* near-interface H_i at the GaN(0001)/Al₂O₃ interface, 3.7 Å into the amorphous Al2O3 from interface 1, the Ga face, (0001), of GaN against Al2O3, bonded to 1 O at charge +1, bonded to 1 Al at charge -1: DFT (r2SCAN) (remark: one site in one model; one charge is only metastable; its depth differs with its charge; the same calculation in HSE06 missed its lab check) thermodynamic charge transition level ε(+1/0) referenced to the GaN valence band maximum 3.85 eV
* N vacancy with added F near the interface of SiO2 on the polar faces of GaN, 1.3 Å into the GaN from interface 1, the Ga face, (0001), of GaN against SiO2: DFT (r2SCAN) (remark: one site in one model; its depth differs with its charge; the same calculation in HSE06 missed its lab check) thermodynamic charge transition level ε(+2/0) referenced to the GaN valence band maximum 1.54 eV